Simulation summary

At the HSE06 level, a F-for-P substitution in zinc-blende BP (charge state +1, 1 unpaired electron, off-center F) (remark: from a small supercell, whose images affect the defect strongly) shows a shortest F–B distance among the neighbors of F and of its initial site of 1.46 Å, a F–B stretching force constant for the nearest B among the neighbors of F and of its initial site of 14.3 eV/Å², a distance r(F–B) for the 2nd to 4th nearest of the B atoms adjacent to F or to its site before relaxation of 2.47 Å and a stretching constant k(F–B) for the 2nd–4th nearest B among atoms neighboring F or its starting site of -0.4 eV/Å².